Simulation summary

PBEsol run on Ni, (110) film, ca. 7 Å thick finished: lattice parameter a = 2.448 Å, length of lattice vector b = 3.461 Å, average nearest-neighbour interatomic distance = 2.365 Å, out-of-plane distance between the outermost atoms = 5.927 Å
PBEsol run on LiFeP in P4/nmm, tetragonal, Cd dopant on a Li site, dopant: Cd, 25% finished: lattice parameter a = 3.708 Å
PBEsol run on Sn3SeTe2 in P-3m1, trigonal, P dopant on a Se site, site fraction 1/4 finished: lattice parameter a = 4.328 Å, length of lattice vector c = 10.62 Å, mean dopant-site bond length (CN = 6) = 2.854 Å, atomic volume change ΔΩ/Ω_0 = -1.787 %
PBEsol run on Na2Ti2Sb2O in I4/mmm, tetragonal, Mg dopant on a Na site, dopant: Mg, 25% finished: lattice parameter a = 4.112 Å, length of lattice vector c = 16.02 Å, mean dopant-site bond length (CN = 6) = 2.945 Å, atomic volume change ΔΩ/Ω_0 = -3.159 %